Simulation summary

HSE06 gives a thin (010)-oriented layer of Ca3 Cu1 Pd1 (~8 Å thick, indexed on the ordered crystal's axes, outermost Ca replaced by La) a work function φ of 2.8 eV.

PBEsol gives Cl substituting for C in MgSc2CSb (P2/m) (1 in 6) an average DOS within approximately ±0.4 eV of the Fermi level of 0.605 states/eV per atom.